Computed values

## TiTaNiPt (space group P4mm)
r²SCAN results
worst-axis ρ0λ: 21.6 ×10⁻¹⁶ Ω m²

## ZrCu₂As₂ (space group P3̄m1)
r²SCAN results
worst-axis ρ0λ: 53.4 ×10⁻¹⁶ Ω m²